DFT results

beta-MgMoO$_4$, point defect $\mathrm{Sn_{Mo}}$ (site 2 of 2), 1 in 4 by r²SCAN -> substitution energy E$_{sub}$ 7.41 eV
triclinic BiTaO$_4$, point defect $\mathrm{Mo_{Bi}}$ (site 2 of 2), 1 in 4 by GGA-PBEsol -> substitution energy E$_{sub}$ 1.11 eV
WMo$_4$Ge$_{10}$ (space group Fmmm), point defect $\mathrm{As_{Ge}}$ (next to 5 Ge, 2 Mo and 3 W), 1 in 30 by r2SCAN+SOC (remark: doubtful: it includes the strain energy of another functional's geometry) -> substitution energy E$_{sub}$ 0.22 eV
15R-SiC (space group R3m), O substituting for C (site 2 of 5), 1 in 35 by r²SCAN -> substitution energy E$_{sub}$ 0.67 eV
Ba$_3$V$_4$O$_{13}$ (space group C2/c), point defect $\mathrm{H_{O}}$ (site 1 of 7), 1 in 26 by r²SCAN -> substitution energy E$_{sub}$ 5.11 eV
Mn3Fe2Ge3 (space group P63/mcm), Os substituting for Fe, 1 in 8 by DFT-LDA (remark: doubtful: it includes the strain energy of another functional's geometry) -> substitution energy E$_{sub}$ 0.99 eV
Sr$_2$NiZn$_2$P$_3$ (space group P6$_3$/mmc), point defect $\mathrm{Zr_{Sr}}$, 1 in 12 by DFT-LDA (remark: doubtful: it includes the strain energy of another functional's geometry) -> substitution energy E$_{sub}$ 0.27 eV
Mg$_3$TiNi$_4$ (space group P4/mmm), point defect $\mathrm{Cu_{Ni}}$ (9-fold site), 1 in 16 by GGA-PBEsol -> substitution energy E$_{sub}$ 0.52 eV
Pt$_6$AgSn (space group P4/mmm), point defect $\mathrm{Mg_{Ag}}$, 1 in 4 by PET-MAD-S 1.6 (machine-learned potential) -> substitution energy E$_{sub}$ -2.37 eV
chalcopyrite CdGeP2 (space group I-42d), F substituting for P, 1 in 16 by SCAN+rVV10 (remark: doubtful: it includes the strain energy of another functional's geometry) -> substitution energy E$_{sub}$ -1.46 eV
Cu$_2$SnCl$_6$ (space group R3), point defect $\mathrm{O_{Cl}}$ (site 2 of 2), 1 in 24 by r2SCAN+D3(BJ) -> substitution energy E$_{sub}$ 0.76 eV
akimotoite (MgSiO$_3$), point defect $\mathrm{W_{Si}}$, 1 in 8 by LAK (remark: doubtful: it includes the strain energy of another functional's geometry) -> substitution energy E$_{sub}$ 4.66 eV